At the r²SCAN level, Ga4Ir3RuLa2 (No. 115) shows a formation enthalpy of -0.74 eV/atom.

According to r²SCAN, IrNiTa (No. 194) has a formation enthalpy of -0.52 eV/atom.

At the r²SCAN level, ZnNbSc2 (No. 123) shows a formation enthalpy of -0.10 eV/atom.

According to r²SCAN, In2Ni9Tb (No. 127) has a formation enthalpy of -0.22 eV/atom.

At the r²SCAN level, La2NHTe (No. 119) shows a formation enthalpy of -1.59 eV/atom.

At the r²SCAN level, ScAu2Ga (P63/mmc) shows a formation enthalpy of -0.66 eV/atom.

According to r²SCAN+rVV10, ZrTb2Na2Se6 (No. 12) has a formation enthalpy of -1.85 eV/atom.

According to r²SCAN+rVV10, Am2OI3 (No. 12) has a formation enthalpy of -2.02 eV/atom.

According to r²SCAN+rVV10, C3H3O2Br (No. 36) has a formation enthalpy of -0.40 eV/atom.

At the r²SCAN+U level, samarium cobaltite perovskite shows a formation enthalpy of -2.55 eV/atom.

At the r²SCAN level, Tm2Zn17 (R-3m) shows a formation enthalpy of -0.26 eV/atom.

At the r²SCAN+rVV10 level, SnBaAs2 (No. 122) shows a formation enthalpy of -0.74 eV/atom.

According to r²SCAN+rVV10, NpPb2KCl8 (No. 10) has a formation enthalpy of -1.88 eV/atom.

According to r²SCAN, PdCr2C (No. 160) has a formation enthalpy of 0.01 eV/atom.

At the r²SCAN level, Ba5Ga6 (Cmmm) shows a formation enthalpy of -0.48 eV/atom.

According to r²SCAN, AlMgCa (No. 38) has a formation enthalpy of -0.22 eV/atom.

According to r²SCAN, SnCu2Pd6 (No. 12) has a formation enthalpy of -0.25 eV/atom.

At the r²SCAN level, SnPtNi4 (No. 191) shows a formation enthalpy of -0.07 eV/atom.

At the r²SCAN level, AlMnAg2S4 (No. 82) shows a formation enthalpy of -0.72 eV/atom.

At the r²SCAN level, AlCuNiY (No. 160) shows a formation enthalpy of -0.46 eV/atom.

According to r²SCAN, Ga5Sc4Si2 (No. 10) has a formation enthalpy of -0.60 eV/atom.

According to r²SCAN, Y5Pt2Bi (I4/mcm) has a formation enthalpy of -1.02 eV/atom.

According to r²SCAN, Ti3Rb2O7 (No. 11) has a formation enthalpy of -3.02 eV/atom.

According to r²SCAN+rVV10, BiCmTe3 (No. 160) has a formation enthalpy of -0.87 eV/atom.

At the r²SCAN level, SnRh4As3 (No. 44) shows a formation enthalpy of -0.51 eV/atom.

According to r²SCAN, Al4AgSr3 (No. 59) has a formation enthalpy of -0.25 eV/atom.

At the r²SCAN level, YbCuSb (P63/mmc) shows a formation enthalpy of -0.78 eV/atom.

At the r²SCAN+rVV10 level, YAs3S6 (No. 11) shows a formation enthalpy of -0.69 eV/atom.

At the r²SCAN+U level, Co4HoBaO7 (No. 36) shows a formation enthalpy of -2.06 eV/atom.

At the r²SCAN level, Pt9Sc2Ge (No. 123) shows a formation enthalpy of -0.83 eV/atom.

According to r²SCAN, TiFe6Sn6 (P6/mmm) has a formation enthalpy of 0.02 eV/atom.

According to r²SCAN, Pd2Y2B2CN (No. 99) has a formation enthalpy of -0.90 eV/atom.